Calculated properties

[PBE0-D3(BJ)] gas-phase reaction Hf(NMe2)4(C2H4) → Hf(NMe2)4 + C2H4 (remark: a ligand is only loosely held): shortest Hf-C distance to the leaving ligand in the reactant = 4.258 Å, longest hafnium-carbon distance to the departing ligand in the reactant = 4.428 Å, overall Wiberg-Mayer bond order between the leaving ligand and the rest of the complex = 0.00, sum of Bader atomic charges over the leaving ligand in the reactant = 0.00 e, vertical bond dissociation energy, electronic energy only = 20 kJ mol⁻¹
[transition-state theory on optB88-vdW//r2SCAN+rVV10] clean Cu(111) surface, reaction Hf(NMe2)4 → C8H23HfN4* + H* (by C-H scission; Hf(NMe2)4 = tetrakis(dimethylamido)hafnium) at a full inhibitor layer of pyrrole (bound by pyrrole → C4H4N* + ½ H2; 4.0 per nm²), 1.48 nm² cell, gas at 10 Pa (remark: not checked against measurements; assumes that the H is carried off; the inhibitors move aside, over an unknown barrier; with estimated vibrations): common logarithm of the net per-site reaction rate in s⁻¹ at 150 °C, competition from other reactions ignored = -3.9, common logarithm of the net per-site reaction rate in s⁻¹ at 250 °C, competition from other reactions ignored = -4.2, common logarithm of the net per-site reaction rate in s⁻¹ at 350 °C, competition from other reactions ignored = -4.4
[harmonic transition-state theory on optB88-vdW//rev-vdW-DF2] NH3* → NH2* + H* on Rh(111) precovered with 3.0 CH2CHCH2/nm², 1.01 nm² cell (remark: the same calculation in rev-vdW-DF2 missed its lab check on clean surfaces' barriers): log10 of the forward rate coefficient in s⁻¹ at 200 °C = 2.9, log10 of the forward rate coefficient in s⁻¹ at 300 °C = 4.8, log10 of the forward rate coefficient in s⁻¹ at 400 °C = 6.2, log10 of the reverse reaction rate per site in s⁻¹ at unit coverages and 300 °C = 4.3, log10(reaction probability per collision from the gas) at 300 °C, site blocking by the layer ignored = -5.5
[r2SCAN] BaRu3Sn6 (Cmcm), r2SCAN structure, axes c < a < b: ballistic-limit conductance per cross-sectional area, current crossing the (111) plane = 0.287 ×10¹⁵ S/m²
[HSE06 (relaxed in HSE06) + transition-state theory with r2SCAN prefactors] interstitial H in amorphous In-Ga oxide (In:Ga = 3:1), 180-atom sample no. 8 (remark: a learned potential made the glass; the activation energy is too high, to judge by measurements): log10 of the defect diffusivity in cm²/s, charge +1, 100 °C = -21.6, log10 of the defect diffusivity in cm²/s, charge +1, 200 °C = -17.4, log10 of the defect diffusivity in cm²/s, charge +1, 300 °C = -14.6, log10 of the defect diffusivity in cm²/s, charge +1, 400 °C = -12.7
[HSE06 on r2SCAN+rVV10 geometries] La:Hf0.5Zr0.5O2 in the antipolar Pbca phase, 12.5 cation% La, with compensating V_O on 3.12% of O sites, stress-free, one quasi-random Hf14Zr14La4O62 cell (remark: not checked against measurements): energy relative to the polar orthorhombic Pca2_1 phase = 4.1 meV per formula unit
[ωB97M-V//ωB97X-D3(BJ)] gaseous NiO2⁺, doublet, cation of: nickel dioxide (remark: spin-contaminated): electronic energy of the sextet relative to the doublet = 0.15 eV
[ωB97M(2)//PBE0-D3(BJ)] gas-phase reaction Ir(thd)(C2H4)2 → Ir(thd)(C2H4) + C2H4, thd: 2,2,6,6-tetramethyl-3,5-heptanedionato (remark: not checked against measurements): bond dissociation energy at 298 K (as an enthalpy) = 247.3 kJ mol⁻¹